DFT results

Calculations on SrCu4Sn (F-43m) with hybrid DFT (HSE06) yield a computed bandgap energy of 0.4 eV.